Compound; Case; Functional; Remark; Result
bare W(110); "reaction AlMe3 → AlMe2* + Me* (AlMe3 = trimethylaluminium) at a full inhibitor layer of (dimethylamino)trimethylsilane (bound by SiMe3(NMe2) → SiC5H14N* + ½ H2; 2.0 per nm²), less one molecule per cell,, 1.48 nm² cell, gas at 10 Pa"; transition-state theory on optB88-vdW//r2SCAN+rVV10; "not checked against measurements; with estimated vibrations"; log10 of the rate constant of the reaction from the adsorbed state in s⁻¹ (250 °C) 12.1
HNMe2 adsorbed on α-quartz SiO2(0001) with 9.7 geminal silanols per nm²; coverage 0.70 × 10¹⁴ cm⁻², molecular state; RPA+rSE@PBEsol//r2SCAN+rVV10; the same calculation in CCSD(T)-corrected RPA+rSE missed its lab check; adsorption energy (negative if bound) -0.77 eV
H-transfer step from adsorbed CH2C(CH)CH2 to the Ru(10-15) surface, CH2C(CH)CH2* → CH2C(C)CH2* + H*; -; optB88-vdW//rev-vdW-DF2; the same calculation in rev-vdW-DF2 missed its lab check; activation barrier from the adsorbed reactant 0.03 eV
amorphous Si4O5N2; one CH4 molecule, at one cell's bottleneck, in a ring of 6 Si, 3 N and 3 O atoms, centred 1.97 Å from the nearest atom of the undisturbed glass, closest contact H to O 1.89 Å; r2SCAN+rVV10; a learned potential made the glass; "length of the hop over the barrier 5.7 Å; largest net move of an atom of the glass in the hop over the barrier 0.5 Å; barrier of that single hop from its shallower side (at coarser settings) 1.06 eV; barrier of that single hop from its deeper side (at coarser settings) 2.02 eV"
amorphous InGaZnO4 (cooled at 270 K/ps); "O atom (bonded to 1 In, 1 Ga and 1 Zn; 3.43 Å from the defect) at an O vacancy holding one H (charge -1; as H on metal; the missing O was bonded to 1 In, 1 Ga and 2 Zn; nearest metals Ga at 1.9 Å, Zn at 2.1 Å, In at 2.3 Å, Ga at 2.4 Å and Zn at 2.5 Å)"; LAK on r2SCAN geometries; "such values missed their lab check; a learned potential made the glass; metals trap two of the electrons, and in HSE06 such forms are almost never as stable as charge +1"; quadrupole coupling C_Q of ¹⁷O 4.87 MHz
*Nb(CH3)3Cl2 → *Nb(CH3)3Cl + *Cl on NbSi2(10-12) (Si-terminated); -; rev-vdW-DF2; this method puts whole depositions too far uphill; reaction energy (each species adsorbed separately) -0.61 eV
the reaction SiH2Cl2* → SiH2Cl* + Cl* on Si-terminated ZrSi2(021) (axes c < a < b); -; rev-vdW-DF2; not checked against measurements; reaction energy (each species adsorbed separately) -1.54 eV
clean Cu(111) vs. SiOCH modelled as methylated a-SiO2 with 2.8 Si-CH3/nm² and 1.4 OH/nm²; "initial uptake of bis(ethylcyclopentadienyl)ruthenium after the inhibitor CF3COOH (100 Pa; a layer with a one-molecule gap in each cell wherever it stays), precursor partial pressure 10 Pa"; transition-state theory on optB88-vdW//r2SCAN+rVV10 (no better than guessing on published processes); "r2SCAN+rVV10 missed its lab check on sticking probabilities; first steps on ideal surfaces, not a film's selectivity; one patch of a glass that a learned potential made; the slab may have a lower form; this approach missed its lab check on selectivity; uptake on Cu(111) is rough; uptake on SiOCH may be too high"; "log10 of the uptake rate on Cu(111) over that on SiOCH (250 °C) 8.4; log10 of the uptake rate on Cu(111) over that on SiOCH (350 °C) 6.3"
atomic H adsorbed on Si-terminated tetragonal MoSi2(112) precovered with 2.4 N(CH3)2 per nm²; 1.24 nm² surface supercell; rev-vdW-DF2; -; "net Bader charge on the adsorbate -0.64 e; work function change on adsorption 0.06 eV; highest harmonic wavenumber of the adsorbate 1967 cm-1"
Cl_S defect in freestanding single-layer 2H-MoS2 at +4% biaxial strain; -; rev-vdW-DF2; "depends on the cell's size; a carrier spreads over the cell; such values missed their lab check"; "transition level above valence band (+1/0) 0.50 eV; transition level below conduction band (+1/0) 0.40 eV; transition level relative to the vacuum level (+1/0) -5.44 eV"
O vacancy in an Mo(110)–m-HfO2(010)–Mo(110) sandwich containing 5.6 surplus O atoms per nm²; in m-HfO2, 6.8 Å from the outermost atomic plane of the electrode at interface 1, coordinated by 4 Hf, 9.4×10¹³ cm⁻²; r2SCAN meta-GGA; one site in one model; "charge state at the electrode's Fermi level 0.00 e; number of Bader electrons that the electrode gains from the defect 0.00; shortest distance across the vacancy, Hf-Hf 3.37 Å"
the reaction SiBr3* → SiBr2* + Br* on Si-terminated Mo3Si(110); -; optB88-vdW//rev-vdW-DF2; the same calculation in rev-vdW-DF2 missed its lab check; activation barrier from the adsorbed reactant 0.20 eV
N at the Σ3 (112)[1-10] symmetric tilt grain boundary (coherent twin) in bcc Mo; interstitial, 8.22 solute atoms per nm²; PBEsol + Landauer transport; the same calculation in r2SCAN missed its lab check on pure metals' clean boundaries; "specific resistance added to the clean boundary's 0.41 fΩ m²; specific resistance 1.05 fΩ m²; mean electron reflection probability 56.6 %; Landauer conductance per area 0.5380 ×10¹⁵ S/m²"
the reaction WOI3* → WI3* + O* on Si-terminated tetragonal WSi2(112); -; rev-vdW-DF2; the saddle has no imaginary mode on a rigid slab; "W-O distance in the transition state (breaking bond) 2.62 Å; net Bader charge on the adsorbate in the transition state -2.11 e; zero-point correction to the forward barrier -0.03 eV"
Hf–O bond cleavage in Hf(OH)3-OHf(OH)3 (a cluster model of HfO2) by HF in aqueous solution; 3 additional explicit water molecules, 1 M etchant, pathway in which the metal first binds the incoming group; PBE0-D3(BJ)/SMD//B3LYP-D4; "this method missed its lab check; the change with temperature is unreliable; the metal has fewer neighbors than in many solids, so may react far more easily than its film; the metal may hold too few waters; ωB97M-V's barriers on metals are below measured ones; forms with a further bridge, which can be much lower, were left out"; log10 of the Eyring rate per bond in s⁻¹ (80 °C, 1 mol/L of etchant) 5.3
freestanding (110)-oriented tetragonal ZrO2 (P42/nmc) thin film with a thickness of 6 cation layers; indexing cell 3.6 Å × 3.6 Å × 5.2 Å, H2O uptake of 2 per 26 Å² per side; HSE06 on r2SCAN+rVV10 geometries; not checked against measurements; "energy relative to the bulk monoclinic (P21/c) phase and free H2O at 0 K 63.1 meV per cation; energy of the crystal that it was cut from relative to the bulk monoclinic (P21/c) phase 95.3 meV per cation"